DFT results

r2SCAN meta-GGA gives monoclinic CuAg₅Sn₂Sb₂ [Pm, No. 6] an average volume per atom of 20.9 A^3/atom.
DFT-LDA gives monoclinic Mg₃Zn₄O₇ [C2/m, No. 12] a theoretical widest DOS gap near the Fermi level EF of 2.039 eV and a theoretical gap between the highest occupied and lowest unoccupied levels of 2.039 eV.
HSE12 gives orthorhombic ordered Cu₂ZnSn₀.₅Ge₀.₅Se₄ [Amm2, No. 38] (remark: doubtful: it includes the strain energy of another functional's geometry) a mixing energy relative to Cu₂ZnSnSe₄ and Cu₂ZnGeSe₄ in the I4̄2m structure of 4.100 meV atom⁻¹.
r2SCAN meta-GGA predicts that the (100) monoclinic WTiSiGe₃ surface [C2, No. 5] (10.5 Å film) has a WF of 4.52 eV.